First-principles data

When Mg7AgSi4 [Cm] (middle pair) is calculated with GGA-PBEsol, the N(E) within ~0.4 eV of E_F is 0.297 states/eV per atom.

When a neutral Sr-on-Ba antisite in Ba3Sr3AgZn2 [P31m] (27-atom cell) is calculated with GGA-PBEsol, the N(E) within ~0.4 eV of E_F is 1.222 states/eV per atom.

When a Fe dopant on a Cu site in L12 AuCu3 [Pm-3m] (1 in 24) is calculated with r²SCAN, the N(E) within ~0.4 eV of E_F is 0.317 states/eV per atom, the spin polarization ratio near the Fermi energy is -10.86 %, the total spin magnetic moment of the cell is 3.041 Bohr magnetons and the maximum local spin moment is 3.134 Bohr magnetons.

We ran r2SCAN+rVV10 on an As dopant on a S site (site 6 of 8) in Ta2WMoS8 [P3m1] (1 in 32) and found that its N(E) within ~0.4 eV of E_F is 0.402 states/eV per atom.